Relaxed structures from a DFT study of interstitial Li at the 90° Shockley partial in Si (Fd-3m)

They can include metastable forms and reference structures, such as a clean host or a free molecule. Learned potentials proposed many of the starting structures, and made any amorphous part.

The defect in the dipole's cell (LiSi576, charge +3), relaxed in r2SCAN:
577
Lattice="18.8602 -18.9094 0.0129 21.0645 18.9094 -0.0214 0 0 15.3992" pbc="T T T"
Si 19.64 -16.147 0.017
Si 21.833 -15.349 0.018
Si 15.07 -12.991 0.012
Si 21.735 -12.988 0.012
Si 17.292 -12.2 0.014
Si 23.923 -12.162 0.01
Si 10.549 -9.857 0.014
Si 17.258 -9.834 0.01
Si 23.897 -9.818 0.007
Si 19.484 -9.053 0.009
Si 19.513 -6.691 0.01
Si 26.127 -6.698 -0.001
Si 8.263 -5.884 0.008
Si 15.068 -5.896 0.003
Si 21.741 -5.907 0.006
Si 28.342 -5.935 0.02
Si 28.388 -3.589 0.03
Si 15.165 -3.53 0.003
Si 21.84 -3.546 0.008
Si 3.687 -2.758 0.019
Si 17.438 -2.757 0.003
Si 24.075 -2.772 0
Si 17.734 -0.406 0.012
Si 1.087 0.398 0.028
Si 34.025 2.709 0.015
Si 7.34 2.788 0.001
Si 20.257 2.75 0.004
Si 13.745 2.893 0.015
Si 22.505 3.548 0.002
Si 29.334 3.487 0.047
Si 15.953 3.604 0.005
Si 36.235 3.554 0.003
Si 16.016 5.941 0.008
Si 22.617 5.907 0.002
Si 29.359 5.876 0.015
Si 18.227 6.709 0.001
Si 24.86 6.682 0.004
Si 31.618 6.651 -0.003
Si 11.643 9.061 -0.01
Si 18.251 9.058 0.004
Si 24.895 9.05 0.002
Si 13.851 9.824 0.023
Si 20.46 9.848 -0.003
Si 27.13 9.831 0.012
Si 20.427 12.207 -0.005
Si 27.107 12.207 0
Si 16.026 12.937 -0.012
Si 22.637 12.994 -0.006
Si 22.539 15.356 -0.008
Si 18.113 16.133 -0.012
Si 3.35 -0.398 0.079
Si 7.632 0.426 0.072
Si 13.829 12.158 0.056
Si 30.606 -2.867 0.152
Si 13.349 0.611 0.261
Si 31.187 -0.638 0.666
Si 11.135 0.614 1.254
Si 33.379 -0.605 1.67
Si 11.72 -3.426 1.805
Si 10.578 2.864 1.759
Si 16.325 -16.142 1.942
Si 18.529 -15.343 1.943
Si 18.42 -12.984 1.937
Si 25.022 -12.96 1.921
Si 13.898 -12.251 1.936
Si 20.629 -12.198 1.935
Si 13.891 -9.859 1.928
Si 20.594 -9.838 1.931
Si 27.186 -9.82 1.906
Si 16.13 -9.062 1.937
Si 29.406 -9.096 1.924
Si 9.433 -9.039 1.942
Si 22.804 -9.043 1.932
Si 29.401 -6.776 1.932
Si 16.163 -6.685 1.94
Si 22.832 -6.69 1.931
Si 9.437 -6.635 1.929
Si 18.409 -5.908 1.935
Si 25.049 -5.911 1.924
Si 11.688 -5.824 1.868
Si 25.138 -3.558 1.929
Si 4.837 -3.535 1.948
Si 18.513 -3.542 1.94
Si 33.756 -2.901 1.929
Si 20.763 -2.753 1.93
Si 14.055 -2.702 1.907
Si 21.032 -0.399 1.915
Si 27.605 -0.432 1.884
Si 23.297 0.397 1.877
Si 37.719 0.407 1.916
Si 23.613 2.746 1.917
Si 4.076 2.76 1.933
Si 16.966 2.755 1.935
Si 32.743 3.392 1.927
Si 19.191 3.546 1.931
Si 25.905 3.499 1.927
Si 6.231 3.606 1.904
Si 12.713 3.728 1.919
Si 32.722 5.807 1.92
Si 19.298 5.903 1.928
Si 25.985 5.876 1.919
Si 12.734 6.035 1.93
Si 14.95 6.737 1.933
Si 21.521 6.698 1.927
Si 8.344 6.766 1.861
Si 28.268 9.037 1.936
Si 14.954 9.066 1.945
Si 21.559 9.06 1.926
Si 17.156 9.845 1.928
Si 23.783 9.846 1.925
Si 17.121 12.191 1.928
Si 23.76 12.213 1.923
Si 19.316 12.988 1.922
Si 25.984 13.007 1.925
Si 19.214 15.341 1.915
Si 21.404 16.143 1.915
Si 21.088 18.504 1.925
Si 31.597 -6.014 2.019
Si 27.357 -2.791 1.954
Si 7.062 -2.708 1.955
Si 14.528 -0.374 2.009
Si 4.482 0.412 1.999
Si 16.744 0.4 1.96
Si 30.392 2.65 2.029
Si 28.245 6.638 1.965
Si 31.579 -3.689 2.09
Si 6.793 -0.343 2.106
Si 29.837 0.321 2.342
Si 11.234 -0.344 3.46
Si 34.265 0.346 3.689
Si 9.472 3.681 3.694
Si 26.089 -9.071 3.837
Si 12.775 -9.03 3.845
Si 26.091 -6.743 3.85
Si 12.791 -6.631 3.823
Si 24.072 -2.76 3.848
Si 10.661 -2.65 3.752
Si 24.295 -0.405 3.822
Si 36.575 -0.414 3.785
Si 1.108 0.405 3.847
Si 26.512 0.379 3.777
Si 33.988 2.71 3.83
Si 13.684 2.781 3.826
Si 22.52 3.543 3.845
Si 36.213 3.537 3.834
Si 22.629 5.908 3.847
Si 9.449 6.006 3.764
Si 24.875 6.687 3.844
Si 24.913 9.064 3.844
Si 20.418 12.197 3.847
Si 27.151 12.254 3.845
Si 22.627 12.985 3.845
Si 22.522 15.344 3.84
Si 18.113 16.147 3.837
Si 19.646 -16.144 3.868
Si 21.837 -15.344 3.869
Si 15.063 -13.005 3.857
Si 21.731 -12.99 3.861
Si 17.287 -12.211 3.859
Si 23.927 -12.196 3.856
Si 10.548 -9.868 3.861
Si 23.888 -9.85 3.854
Si 17.259 -9.845 3.857
Si 19.484 -9.06 3.856
Si 19.518 -6.697 3.855
Si 28.307 -6.041 3.852
Si 15.052 -5.871 3.862
Si 21.742 -5.905 3.854
Si 8.326 -5.804 3.863
Si 28.329 -3.734 3.865
Si 34.82 -3.611 3.882
Si 15.125 -3.493 3.869
Si 21.846 -3.548 3.851
Si 8.314 -3.39 3.853
Si 3.662 -2.767 3.863
Si 17.416 -2.744 3.865
Si 3.339 -0.406 3.87
Si 17.718 -0.393 3.922
Si 13.429 0.424 3.901
Si 19.987 0.397 3.874
Si 20.271 2.75 3.854
Si 26.985 2.704 3.879
Si 7.296 2.891 3.856
Si 15.9 3.552 3.855
Si 29.359 5.823 3.912
Si 15.993 5.906 3.858
Si 31.609 6.637 3.853
Si 18.208 6.687 3.851
Si 11.643 6.772 3.851
Si 18.24 9.04 3.85
Si 11.638 9.092 3.858
Si 13.858 9.815 3.876
Si 20.449 9.838 3.85
Si 27.152 9.862 3.854
Si 13.843 12.139 3.909
Si 16.024 12.955 3.861
Si 30.466 -2.878 4.025
Si 29.32 3.423 3.977
Si 7.704 0.601 4.121
Si 29.904 -0.635 4.551
Si 9.907 0.604 5.122
Si 27.685 -0.617 5.524
Si 10.446 2.848 5.627
Si 11.71 -3.436 5.737
Si 33.417 -0.432 5.715
Si 37.702 0.399 5.705
Si 8.357 6.747 5.713
Si 21.105 18.511 5.742
Si 16.298 -16.152 5.785
Si 18.51 -15.355 5.79
Si 18.409 -12.994 5.788
Si 25.021 -12.945 5.795
Si 13.939 -12.204 5.781
Si 20.62 -12.208 5.786
Si 13.913 -9.828 5.768
Si 20.583 -9.849 5.784
Si 27.193 -9.829 5.759
Si 22.793 -9.061 5.778
Si 29.4 -9.065 5.792
Si 9.431 -9.046 5.787
Si 16.147 -9.047 5.779
Si 16.178 -6.679 5.776
Si 22.813 -6.712 5.781
Si 29.396 -6.743 5.801
Si 9.436 -6.646 5.784
Si 31.603 -6.002 5.842
Si 18.421 -5.906 5.779
Si 25.024 -5.945 5.774
Si 11.681 -5.832 5.761
Si 4.822 -3.551 5.779
Si 25.085 -3.609 5.778
Si 18.53 -3.545 5.778
Si 27.294 -2.9 5.768
Si 20.779 -2.751 5.777
Si 33.706 -2.794 5.783
Si 7.033 -2.709 5.769
Si 14.016 -2.697 5.816
Si 21.064 -0.4 5.788
Si 4.322 0.407 5.822
Si 16.584 0.406 5.845
Si 23.302 0.405 5.77
Si 16.953 2.749 5.783
Si 4.079 2.772 5.782
Si 23.6 2.756 5.778
Si 19.187 3.538 5.774
Si 25.871 3.532 5.781
Si 32.86 3.513 5.785
Si 6.24 3.628 5.799
Si 12.659 3.582 5.753
Si 12.702 5.928 5.762
Si 19.297 5.9 5.776
Si 25.974 5.898 5.777
Si 32.783 5.886 5.773
Si 14.915 6.695 5.783
Si 21.524 6.689 5.772
Si 28.23 6.665 5.806
Si 14.938 9.035 5.798
Si 21.559 9.052 5.773
Si 28.261 9.051 5.784
Si 17.147 9.815 5.775
Si 23.784 9.834 5.771
Si 17.124 12.159 5.772
Si 23.756 12.201 5.767
Si 19.311 12.987 5.77
Si 25.978 12.993 5.769
Si 19.217 15.347 5.765
Si 21.409 16.147 5.766
Si 31.581 -3.679 5.899
Si 6.53 -0.376 5.883
Si 14.263 -0.336 5.946
Si 30.636 2.681 5.885
Si 31.236 0.377 6.176
Si 9.814 -0.376 7.308
Si 26.772 0.337 7.538
Si 10.411 -2.683 7.595
Si 24.451 -0.409 7.638
Si 34.521 0.374 7.601
Si 9.467 3.673 7.586
Si 9.44 5.996 7.641
Si 19.639 -16.147 7.717
Si 21.833 -15.349 7.718
Si 15.068 -12.992 7.712
Si 21.735 -12.989 7.712
Si 17.29 -12.201 7.714
Si 23.923 -12.162 7.71
Si 10.549 -9.862 7.714
Si 17.258 -9.833 7.71
Si 23.897 -9.819 7.707
Si 12.784 -9.051 7.695
Si 19.484 -9.052 7.709
Si 26.106 -9.039 7.684
Si 12.813 -6.666 7.673
Si 19.516 -6.689 7.71
Si 26.126 -6.698 7.699
Si 8.263 -5.884 7.708
Si 15.068 -5.896 7.703
Si 21.744 -5.902 7.706
Si 28.339 -5.931 7.72
Si 28.383 -3.586 7.729
Si 34.808 -3.632 7.683
Si 8.187 -3.511 7.697
Si 15.166 -3.53 7.703
Si 21.851 -3.54 7.707
Si 3.687 -2.758 7.718
Si 17.439 -2.757 7.702
Si 24.084 -2.752 7.699
Si 17.738 -0.406 7.711
Si 36.728 -0.409 7.661
Si 1.087 0.398 7.727
Si 19.976 0.397 7.691
Si 20.26 2.749 7.704
Si 27.025 2.696 7.664
Si 34.016 2.708 7.711
Si 7.34 2.788 7.7
Si 13.744 2.893 7.714
Si 29.332 3.437 7.74
Si 22.508 3.545 7.702
Si 15.953 3.604 7.704
Si 36.227 3.552 7.702
Si 29.364 5.833 7.717
Si 16.016 5.941 7.708
Si 22.62 5.906 7.702
Si 31.609 6.647 7.696
Si 11.646 6.74 7.681
Si 18.227 6.709 7.7
Si 24.863 6.68 7.703
Si 24.897 9.048 7.701
Si 11.642 9.062 7.69
Si 18.251 9.058 7.703
Si 13.85 9.825 7.723
Si 20.46 9.849 7.697
Si 27.131 9.828 7.711
Si 20.427 12.207 7.695
Si 27.108 12.205 7.699
Si 16.024 12.941 7.687
Si 22.638 12.994 7.693
Si 22.539 15.356 7.691
Si 18.108 16.135 7.687
Si 3.35 -0.398 7.779
Si 7.632 0.426 7.771
Si 13.827 12.159 7.756
Si 30.596 -2.852 7.855
Si 13.348 0.611 7.961
Si 31.138 -0.609 8.361
Si 11.134 0.614 8.954
Si 33.343 -0.606 9.359
Si 11.72 -3.426 9.504
Si 10.577 2.864 9.459
Si 16.322 -16.143 9.639
Si 18.527 -15.344 9.642
Si 18.419 -12.984 9.636
Si 25.022 -12.96 9.621
Si 13.896 -12.252 9.635
Si 20.629 -12.198 9.634
Si 13.891 -9.859 9.627
Si 20.594 -9.838 9.631
Si 27.185 -9.82 9.606
Si 16.13 -9.061 9.636
Si 29.405 -9.095 9.625
Si 9.432 -9.04 9.64
Si 22.803 -9.043 9.632
Si 29.399 -6.774 9.631
Si 16.164 -6.684 9.639
Si 22.832 -6.69 9.63
Si 9.437 -6.636 9.628
Si 18.41 -5.907 9.634
Si 25.048 -5.91 9.623
Si 11.688 -5.824 9.567
Si 25.138 -3.557 9.625
Si 4.837 -3.535 9.647
Si 18.516 -3.541 9.639
Si 33.749 -2.895 9.626
Si 20.766 -2.752 9.627
Si 14.055 -2.702 9.606
Si 21.044 -0.398 9.611
Si 27.611 -0.428 9.581
Si 23.314 0.392 9.558
Si 37.716 0.407 9.61
Si 23.62 2.743 9.615
Si 4.076 2.76 9.633
Si 16.966 2.755 9.634
Si 32.734 3.391 9.627
Si 19.191 3.545 9.629
Si 25.912 3.496 9.608
Si 6.231 3.606 9.603
Si 12.712 3.728 9.619
Si 32.721 5.805 9.617
Si 19.299 5.903 9.627
Si 25.989 5.872 9.618
Si 12.734 6.035 9.63
Si 14.95 6.737 9.632
Si 21.522 6.697 9.624
Si 8.343 6.766 9.561
Si 28.269 9.032 9.634
Si 14.954 9.066 9.644
Si 21.559 9.06 9.625
Si 17.156 9.846 9.627
Si 23.784 9.846 9.623
Si 17.121 12.191 9.625
Si 23.76 12.213 9.622
Si 19.316 12.988 9.62
Si 25.984 13.007 9.624
Si 19.214 15.342 9.612
Si 21.404 16.143 9.614
Si 21.086 18.504 9.622
Si 31.594 -6.01 9.718
Si 27.354 -2.785 9.655
Si 7.062 -2.708 9.654
Si 14.528 -0.374 9.707
Si 4.482 0.412 9.698
Si 16.744 0.4 9.658
Si 30.387 2.65 9.723
Si 28.25 6.633 9.653
Si 31.574 -3.685 9.786
Si 6.793 -0.343 9.805
Si 29.805 0.347 10.016
Si 11.234 -0.344 11.16
Si 34.266 0.343 11.366
Si 9.471 3.681 11.394
Si 26.089 -9.071 11.537
Si 12.776 -9.03 11.544
Si 26.091 -6.742 11.548
Si 12.791 -6.631 11.522
Si 21.846 -3.548 11.55
Si 24.072 -2.759 11.544
Si 10.661 -2.65 11.452
Si 24.291 -0.404 11.518
Si 36.576 -0.415 11.481
Si 1.108 0.405 11.545
Si 26.505 0.381 11.466
Si 33.988 2.707 11.523
Si 13.684 2.781 11.526
Si 22.52 3.543 11.538
Si 36.213 3.536 11.534
Si 22.629 5.908 11.544
Si 9.449 6.006 11.464
Si 31.609 6.638 11.549
Si 18.209 6.687 11.55
Si 24.874 6.687 11.538
Si 18.24 9.04 11.549
Si 24.913 9.063 11.543
Si 20.449 9.838 11.549
Si 27.151 9.863 11.55
Si 20.418 12.197 11.546
Si 27.15 12.254 11.544
Si 22.627 12.985 11.544
Si 22.522 15.344 11.539
Si 18.114 16.146 11.535
Si 19.646 -16.144 11.567
Si 21.837 -15.344 11.568
Si 15.062 -13.006 11.555
Si 21.731 -12.99 11.56
Si 17.287 -12.212 11.559
Si 23.927 -12.195 11.555
Si 10.548 -9.868 11.56
Si 17.259 -9.845 11.556
Si 23.888 -9.85 11.553
Si 19.484 -9.06 11.555
Si 19.518 -6.697 11.554
Si 28.307 -6.039 11.553
Si 15.052 -5.871 11.561
Si 21.742 -5.905 11.553
Si 8.326 -5.804 11.562
Si 28.326 -3.731 11.562
Si 34.822 -3.613 11.572
Si 15.125 -3.493 11.568
Si 8.314 -3.39 11.552
Si 3.662 -2.767 11.562
Si 17.416 -2.744 11.563
Si 3.338 -0.406 11.568
Si 17.718 -0.393 11.619
Si 13.43 0.424 11.6
Si 19.987 0.397 11.566
Si 20.271 2.75 11.552
Si 26.985 2.705 11.569
Si 7.296 2.891 11.555
Si 15.901 3.552 11.554
Si 29.357 5.83 11.608
Si 15.993 5.905 11.558
Si 11.643 6.771 11.55
Si 11.638 9.091 11.557
Si 13.858 9.814 11.575
Si 13.843 12.137 11.605
Si 16.024 12.953 11.559
Si 30.462 -2.872 11.723
Si 29.319 3.431 11.666
Si 7.704 0.601 11.821
Si 29.911 -0.616 12.224
Si 9.907 0.604 12.821
Si 27.672 -0.617 13.215
Si 10.446 2.848 13.326
Si 11.71 -3.435 13.437
Si 33.47 -0.445 13.41
Si 37.705 0.399 13.401
Si 8.358 6.747 13.413
Si 21.107 18.511 13.441
Si 16.301 -16.152 13.483
Si 18.512 -15.355 13.49
Si 18.409 -12.994 13.487
Si 25.021 -12.945 13.494
Si 13.941 -12.205 13.48
Si 20.621 -12.208 13.486
Si 13.912 -9.828 13.467
Si 20.584 -9.849 13.484
Si 27.193 -9.829 13.458
Si 22.793 -9.061 13.477
Si 29.401 -9.066 13.492
Si 9.431 -9.045 13.486
Si 16.147 -9.048 13.479
Si 16.177 -6.68 13.476
Si 22.814 -6.712 13.48
Si 29.398 -6.744 13.499
Si 9.436 -6.644 13.483
Si 31.606 -6.005 13.539
Si 18.42 -5.907 13.478
Si 25.026 -5.945 13.473
Si 11.682 -5.832 13.461
Si 4.822 -3.551 13.479
Si 25.085 -3.608 13.474
Si 18.527 -3.546 13.477
Si 27.297 -2.902 13.472
Si 20.775 -2.753 13.475
Si 33.714 -2.809 13.481
Si 7.033 -2.709 13.469
Si 14.016 -2.697 13.516
Si 21.051 -0.4 13.485
Si 4.322 0.407 13.521
Si 16.584 0.406 13.543
Si 23.284 0.41 13.455
Si 16.953 2.749 13.482
Si 4.079 2.772 13.481
Si 23.593 2.759 13.476
Si 19.187 3.538 13.472
Si 25.865 3.536 13.465
Si 32.875 3.512 13.487
Si 6.24 3.628 13.499
Si 12.659 3.582 13.452
Si 12.703 5.927 13.461
Si 19.296 5.9 13.475
Si 25.969 5.902 13.476
Si 32.783 5.886 13.47
Si 14.916 6.694 13.482
Si 21.523 6.689 13.47
Si 28.222 6.675 13.495
Si 14.938 9.035 13.497
Si 21.559 9.052 13.472
Si 28.259 9.059 13.483
Si 17.147 9.815 13.474
Si 23.784 9.835 13.47
Si 17.125 12.158 13.471
Si 23.756 12.202 13.466
Si 19.312 12.986 13.469
Si 25.978 12.993 13.468
Si 19.218 15.346 13.463
Si 21.41 16.146 13.465
Si 31.583 -3.682 13.589
Si 6.529 -0.376 13.582
Si 14.264 -0.335 13.645
Si 30.643 2.695 13.571
Si 31.294 0.363 13.832
Si 9.814 -0.376 15.007
Si 26.676 0.325 15.247
Li 29.149 0.877 15.209
Si 10.411 -2.683 15.295
Si 24.38 -0.426 15.34
Si 34.54 0.379 15.305
Si 9.467 3.673 15.285
Si 9.44 5.996 15.34
Si 12.785 -9.05 15.395
Si 26.107 -9.039 15.383
Si 12.813 -6.666 15.372
Si 34.815 -3.636 15.385
Si 8.187 -3.511 15.397
Si 36.744 -0.41 15.362
Si 19.971 0.399 15.392
Si 26.994 2.711 15.366
Si 11.647 6.739 15.381
